DFT results

4H-SiC, Sc replacing Si complexed with P replacing Si, 4H polytype, charge +1, spin 1/2, on the quasi-cubic site of Si and the quasi-cubic site of Si, about C1 symmetry, nucleus: C with 3 Si at 1.86 to 1.88 Å and 1 Sc at 2.15 Å, with the most spin / r²SCAN on HSE06 geometries (remark: in a test radical the isotropic part was over 25% off the all-electron value) / A_iso(¹³C): 82.0 MHz / b(¹³C) (where A∥ = a + 2b): 47.5 MHz